Simulation summary

| Crystal | Case | Method | Remark | PL FWHM (0 K, hole capture, initial charge -2) [eV] |
|---|---|---|---|---|
| monoclinic HfO2 | substitutional Si on the Hf site (Si_Hf), spin state with total moment 1 μB for defect charge -1 and 0 μB for defect charge -2 | HSE06 | the host also self-traps holes; such values missed their lab check | 0.62 |